r2SCAN predicts that trigonal Rh2 Sc3(0001) in #164 (5.5 Å film) has a density of states within about 0.2 eV of the Fermi energy of 0.673 states/eV per atom.